Computed values

## inverse spinel zinc orthostannate in P4_122, Cl at the O position, 8d Wyckoff position, first shell of 3 Zn and 1 Sn at a mean distance of 2.04 Å, in the growth environment that most favours this defect, chlorine and oxygen chemical potentials of -1.83 and -2.81 eV referenced to the elements
r²SCAN with HSE06 band edges + a hydrogenic model with r²SCAN's band mass results
remark: not converged with the cell's size; not checked against measurements
E_f(q = 0, EF = E_VBM): 1.60 eV

## ceria (CeO2) in Fm-3m, Nb on Ce's site, in the growth that favours it most, with chemical potentials relative to the elements of -2.62 eV for Nb and -4.6 eV for Ce
r²SCAN with HSE06 band edges results
remark: not checked against measurements
E_f(q = +1, EF = E_VBM): -1.86 eV
formation energy with the Fermi level at midgap: -0.04 eV

## zinc-blende boron phosphide in F-43m, H at the P position, at the chemical-potential limit giving the lowest formation energy, Δμ(H) = -0.71 eV, Δμ(P) = -0.7 eV (elemental references)
r²SCAN with HSE06 band edges results
remark: not checked against measurements
E_f(q = +2, EF = E_VBM): 4.16 eV
E_f(q = +1, EF = E_VBM): 4.18 eV
E_f(q = 0, EF = E_VBM): 4.88 eV
E_f(q = -1, EF = E_VBM): 6.29 eV
formation energy with the Fermi level at midgap: 4.88 eV

## alpha-quartz GeO2 in P3121, interstitial Mo, in the growth that favours it most, with chemical potentials relative to the elements of -1.06 eV for Mo
r²SCAN with HSE06 band edges results
remark: a lower state may be missing; an unsure finite-size correction; not checked against measurements
E_f(q = +6, EF = E_VBM): -8.81 eV
E_f(q = +5, EF = E_VBM): -8.15 eV
E_f(q = +4, EF = E_VBM): -6.97 eV
E_f(q = +3, EF = E_VBM): -5.43 eV
E_f(q = +2, EF = E_VBM): -2.48 eV
formation energy with the Fermi level at midgap: 2.79 eV

## B-tantala in C2/c, Ru at the Ta position, chemical potentials referenced to the elemental phases
DFT-HSE06 results
remark: a hybrid suits this metal reservoir poorly; not checked against measurements
E_f(q = -1, EF = E_VBM): 10.14 eV
E_f(q = -2, EF = E_VBM): 13.20 eV
E_f(q = -3, EF = E_VBM): 17.09 eV

## 4H-silicon carbide, N at the C position, site 2b, first shell 4 × Si at 1.88 Å on average, in the dopant's best-case growth limit, with N at -2.23 eV and C at -0.59 eV versus their elemental reference phases
r²SCAN with HSE06 band edges + a hydrogenic model with r²SCAN's band mass results
remark: not checked against measurements
E_f(q = 0, EF = E_VBM): 1.89 eV

## zinc-blende indium(III) antimonide in F-43m, interstitial Na, best-case growth conditions for incorporation, μ_Na = -0.75 eV with the elemental standard state as zero
r²SCAN+rVV10 with HSE06 band edges results
remark: an unsure finite-size correction; a lower state may be missing; not checked against measurements
E_f(q = +1, EF = E_VBM): -0.12 eV
formation energy with the Fermi level at midgap: 0.06 eV

## disilicon dinitride oxide (Si2ON2) in Cmc2_1, Hf at the Si position, at the chemical-potential limit giving the lowest formation energy, Δμ(Hf) = -2.08 eV, Δμ(Si) = 0 eV (elemental references)
r²SCAN with HSE06 band edges results
remark: not converged with the cell's size; an unsure finite-size correction; not checked against measurements
E_f(q = -3, EF = E_VBM): 20.12 eV
E_f(q = -4, EF = E_VBM): 27.24 eV

## bixbyite yttria, interstitial Ar, chemical potentials referenced to the elemental phases
DFT-HSE06 results
remark: a lower state may be missing; the guest may have taken a host atom's site; not checked against measurements
E_f(q = +2, EF = E_VBM): 2.31 eV

## alpha-silicon nitride in P31c, interstitial B, best-case growth conditions for incorporation, μ_B = -0.52 eV with the elemental standard state as zero
r²SCAN with HSE06 band edges results
remark: a lower state may be missing; an unsure finite-size correction; not checked against measurements
E_f(q = +3, EF = E_VBM): -0.99 eV
E_f(q = -5, EF = E_VBM): 31.27 eV

## 2H-WS2 in P63/mmc, Cd on W's site, in the growth that favours it most, with chemical potentials relative to the elements of -1.57 eV for Cd and -2.74 eV for W
r²SCAN+rVV10 with HSE06 band edges results
remark: the defect may not keep this charge in a larger cell; not checked against measurements
E_f(q = +1, EF = E_VBM): 4.88 eV

## α-gallium(III) oxide, N at the O position, at the chemical-potential limit giving the lowest formation energy, Δμ(N) = -1.03 eV, Δμ(O) = -3.27 eV (elemental references)
r²SCAN with HSE06 band edges results
remark: an unsure finite-size correction; not checked against measurements
E_f(q = +5, EF = E_VBM): -4.54 eV
E_f(q = +4, EF = E_VBM): -2.99 eV

## alpha-germanium, interstitial Ru, best-case growth conditions for incorporation, μ_Ru = -0.82 eV with the elemental standard state as zero
r²SCAN with HSE06 band edges results
remark: an unsure finite-size correction; a lower state may be missing; not checked against measurements
E_f(q = 0, EF = E_VBM): 4.12 eV
E_f(q = -1, EF = E_VBM): 4.50 eV
E_f(q = -2, EF = E_VBM): 5.36 eV
formation energy with the Fermi level at midgap: 4.12 eV

## α-germanium monotelluride in R3m, interstitial Al, best-case growth conditions for incorporation, μ_Al = -1.22 eV with the elemental standard state as zero
r²SCAN+rVV10 with HSE06 band edges results
remark: a lower state may be missing; the defect may not keep this charge in a larger cell; not checked against measurements
E_f(q = -2, EF = E_VBM): 3.78 eV

## monoclinic ZrO2 in P21/c, Mn on Zr's site, in the growth that favours it most, with chemical potentials relative to the elements of -2.88 eV for Mn and -7.92 eV for Zr
r²SCAN with HSE06 band edges results
remark: the defect may not keep this charge in a larger cell; not checked against measurements
E_f(q = +3, EF = E_VBM): 0.54 eV

## ScAl7N8 in Cm, Ni at the Al position, ordered alloy, 2a site coordinated by 4 N at an average distance of 1.91 Å, under the growth conditions most favorable for this defect, Δμ_Ni = 0 eV and Δμ_Al = -2.23 eV relative to the elemental phases
r²SCAN with HSE06 band edges results
remark: the host itself is unstable; the chemical potentials are unsure; an unsure finite-size correction; not checked against measurements
E_f(q = +3, EF = E_VBM): 1.64 eV
E_f(q = -3, EF = E_VBM): 14.87 eV